DFT results

Task: estimate the r2SCAN+U result for Sr2LaMoO6 [P21/c].
Answer: elastic constant C44 52.7 GPa, elastic constant C55 41.9 GPa, elastic constant C66 63.0 GPa, elastic constant C15 0.5 GPa, elastic constant C25 13.9 GPa and elastic constant C35 -15.7 GPa

Q: What does r2SCAN+rVV10 shifted to the HSE06 gap give for C6H8O4Zn [P-1]?
A: The static index of refraction (electronic only) is 1.60, the electronic contribution to the dielectric constant is 2.57, the index of refraction at 589 nm is 1.62, the birefringence Δn at long wavelengths is 0.122, the Δn at 589 nm is 0.128 and the Abbe number V_d is 61.

Task: estimate the r2SCAN+rVV10 result for InS2Zr [P3m1].
Answer: avg. Bader vol. (In) 30.7 Å³, avg. Bader vol. (Zr) 12.5 Å³ and avg. Bader vol. (S) 26.0 Å³

Task: estimate the r²SCAN result for CoCuGa4Sc2 [Amm2].
Answer: plasma energy ħω_p 3.64 eV, root-mean-square Fermi velocity 4.51 ×10⁵ m/s, bulk resistivity × electron mean free path 17.4 ×10⁻¹⁶ Ω m², lowest plasma frequency ω_p 2.64 eV, plasma frequency along the direction where it is highest 4.55 eV and figure of merit ρλ along the optimal transport axis 11.2 ×10⁻¹⁶ Ω m²

Task: estimate the r²SCAN result for CuInMn4Se8 [F-43m].
Answer: m(Cu) -0.17 μ_B, m(In) 0.04 μ_B and m(Mn) 4.00 μ_B

Task: estimate the r2SCAN+rVV10 result for Br6K3NaRb2 [C2/m].
Answer: formation enthalpy -1.93 eV atom⁻¹

Task: estimate the r²SCAN result for F6PbSnTl2 [P1].
Answer: distance between the nearest tin and fluorine atoms 2.08 Å, distance between the nearest lead and fluorine atoms 2.19 Å and distance between the nearest thallium and fluorine atoms 2.63 Å

Task: estimate the r²SCAN result for Ba4GaGe3 [Pmm2].
Answer: m(Ga) 0.08 μ_B

Task: estimate the r²SCAN result for LiPd [P-6m2].
Answer: mean Bader charge on lithium atoms 0.85 e and mean Bader charge on palladium atoms -0.85 e

Task: estimate the r²SCAN result for AuGa2Nb [P4/mmm].
Answer: N(E_F) 0.27 per eV per atom

Task: estimate the r²SCAN result for GaSc3Zn2 [P-3m1].
Answer: number of electrons in occupied 3d states per Sc atom 2.1, occupied Sc 3d band center relative to the Fermi level -1.67 eV, number of electrons in occupied 3d states per Zn atom 9.9, occupied Zn 3d band center relative to the Fermi level -7.32 eV, number of electrons in occupied 4s states per Ga atom 1.3 and occupied Ga 4s band center relative to the Fermi level -6.61 eV

Task: estimate the HSE result for At2OPa [R3m].
Answer: calculated lowest direct bandgap 1.34 eV